Simulation summary

With DFT-PBEsol, we obtain for a sheet of VSnS4 (+2% uniaxial strain in its plane, at right angles to a shortest lattice vector, other dimensions held) a nearest-neighbor distance averaged over all atoms of 2.402 angstrom, a vertical distance between the top and bottom atoms of 2.833 angstrom, a shortest S–neighbor distance in the first coordination shell of 2.364 angstrom and a largest S–ligand distance in the first coordination shell of 2.610 angstrom.
With DFT-PBEsol, we obtain for Zr2CaSrO6 (Pmm2) (remark: doubtful) a hole conductivity effective mass (directional harmonic mean) of 1.797 m_e.
Calculations on GeSe (germanium selenide) (Fm-3m) (in the SnSe lattice) with MACE-MPA-0 (machine-learned potential) yield a Voigt–Reuss–Hill shear modulus of 24.68 GPa, an isotropic Young's modulus in the Voigt–Reuss–Hill (VRH) scheme of 55.15 GPa, an elastic constant C11 of 68.21 GPa, an elastic constant C12 of 1.90 GPa, an elastic constant C44 of 20.23 GPa and a ν (Hill average) of 0.117.
Calculations on Zn2Na2CSe (P4mm) with DFT-PBEsol yield an electron band mass of 0.12 m_e.
Calculations on Mg2CdZnO4 (P4/mmm) with AM05 (remark: doubtful: the gap is so narrow that the bands may be inverted) yield an electron band mass of 0.20 m_e.
Calculations on CuSnO2 (P4mm) with PBE+D3(BJ) yield an average volume per atom of 15.1 Å3/atom.
Calculations on WSiC2 (P3m1) with DFT-PBE yield an enthalpy of formation of 0.21 eV/atom.
Calculations on Co4Cr3CaO12 (Im-3) with PBE+U yield a net magnetization of 0.80 Bohr magnetons per atom.
Calculations on NbTaLi2O6 (Fm-3m) (under an applied pressure of 5 GPa) with DFT-PBEsol yield an average volume per atom of 11.8 Å3/atom.
Calculations on Ge6SiC5 (Cm) with DFT (r2SCAN) yield an electronic density of states near the Fermi level (within about 0.4 eV) of 0.186 states/eV per atom.
Calculations on a 2D sheet of CrWSn2S8 (isotropic in-plane strain of +3%) with DFT-PBEsol yield an E(ε) − E(0) of 10.33 meV per atom and an average in-plane stress σ2D (+ tensile, − compressive) of 2.268 N/m.
Calculations on ThIrCd (P-62m) with MACE-MPA-0 (machine-learned potential) yield a compression modulus of 115 GPa.